Computed values

We ran r²SCAN+D3(BJ) on a 2D form of tetragonal Ta₅Te₂ (space group I4/mmm) (1 ML) and found that its near-Fermi-level density of states (DOS, window half-width ≈ 0.2 eV) is 0.598 states/eV per atom. When a (001) slab of tetragonal Y₅GeTe₄ (space group I4/m) (12.0 Å thick film) is calculated with DFT (PBEsol), the near-Fermi-level density of states (DOS, window half-width ≈ 0.2 eV) is 0.520 states/eV per atom. When a molybdenum atom occupying a copper lattice site (MoCu) in delafossite copper gallium oxide (space group R-3m) (with 14.3% molybdenum) is calculated with HSE06 hybrid DFT (remark: doubtful: the result may have an error that comes from the set-up or the analysis), the largest local spin magnetic moment μ_spin is 2.474 μB. We ran r2SCAN meta-GGA on a (001) slab of monoclinic Ba₂Sr₃Ca₄ (space group C2/m) (8.6 Å thick film) and found that its near-Fermi-level density of states (DOS, window half-width ≈ 0.2 eV) is 1.407 states/eV per atom. When a neutral oxygen vacancy (VO) (next to 1 Ag, 1 Pt and 2 Sc) in orthorhombic ScAgPtO₄ (space group Imma) (28-atom supercell) is calculated with HSE06 hybrid DFT, the calculated largest Eg near the Fermi energy is 2.101 eV and the calculated HOMO-LUMO gap is 2.101 eV. We ran r²SCAN+rVV10 on a 2D form of monoclinic CrMnSe₄ (space group P2/m) (1 ML) and found that its energy of cleavage is 0.42 J/m2. We ran r2SCAN meta-GGA on a (010) slab of orthorhombic CoNi₅Zn₆ (space group Cmmm) (11.6 Å thick film) and found that its near-Fermi-level density of states (DOS, window half-width ≈ 0.2 eV) is 0.455 states/eV per atom. Experiment gives TlAsS2 (lorandite, P21/c) a band gap of 1.8 eV. We ran GLLB-SC on triclinic TlAsS₂ (space group P-1) and found that its calculated Eg (direct) is 2.169 eV. We ran PBEsol+DMFT on a chromium atom occupying a manganese lattice site (CrMn) in tetragonal SrMnP (space group P4/nmm) (1/8 substitution) and found that its largest screened d-shell local moment in the paramagnetic phase is 2.295 μB and its maximum instantaneous local moment of a d shell is 2.817 μB. We ran r2SCAN meta-GGA on Co substituting for Cu in Ti4Rh5Cu (space group P4/mmm) (1 in 4) (remark: doubtful) and found that its substitutional energy is 0.62 eV. We ran r²SCAN+D4 on a 2D form of monoclinic MgCd₂Cl₆ (space group C2/m) (N = 2 layers) and found that its ionization energy is 8.32 eV. We ran HSE06+D3(BJ) on monoclinic ordered InGaTe₁.₅S₁.₅ (space group Cm) and found that its calculated band gap is 0.98 eV.